First-principles data

At the RPBE on rescaled r2SCAN geometries level, a freestanding 0.72 nm (100) film of intermetallic NiAl in Pm-3m (5 atomic layers, Al-terminated on both sides, ordered O adlayer of 6.1 atoms/nm² on the top surface, T = 300 K, transport along [010]) (remark: not checked against measurements) shows a ballistic-limit G/W (chemical potential shift Δμ = -0.2 eV) of 7.41 G₀/nm, a ballistic-limit G/W (chemical potential shift Δμ = -0.1 eV) of 7.08 G₀/nm, a ballistic-limit G/W (chemical potential shift Δμ = +0.1 eV) of 8.79 G₀/nm and a ballistic-limit G/W (chemical potential shift Δμ = +0.2 eV) of 8.80 G₀/nm.

According to ωB97M-V/SMD//B3LYP-D4 with no outer waters, the aqueous equilibrium [Ce(H2O)9]⁴⁺ + C2H6O7P2²⁻ ⇌ [Ce(C2H6O7P2)(H2O)7]²⁺ + 2 H2O (ligand, in any protonation state: 1-hydroxyethane-1,1-diphosphonate) (remark: this method missed its lab check; the method's mean absolute error on like measurements is 8.1 log units) has a log10 K_assoc at T = 25 °C of 28.3 and a ΔG° of reaction at 25 °C of -161.4 kJ/mol.

According to r2SCAN meta-GGA, a W interstitial defect (W_i) in 4H-SiC (4H polytype, charge +2, atom: W with 6 C at 2.09 to 2.42 Å and 6 Si at 2.24 to 2.66 Å, part of the defect) has a W Bader charge q (ground state) of 0.40 e.

According to r2SCAN+rVV10, polar orthorhombic (Pca21) HfO2 with Gd on 12.5% of the cation sites, Ti on 6.25% of the cation sites and compensating vacancies on 3.12% of the O sites (stress-free, one quasi-random Hf26Gd4Ti2O62 cell, uniform polarization reversal with oxygen crossing the cation planes, through Pbcm) (remark: the polar phase is strongly distorted) has an average displacement of the anions with respect to the cations of 0.756 Å and an average effective charge carried by an anion during switching of -2.01 e.